First-principles data

Calculations on MgNi2O3(O2) [No. 63] with r2SCAN+U yield a magnetization M of 0.0 Bohr magnetons per atom.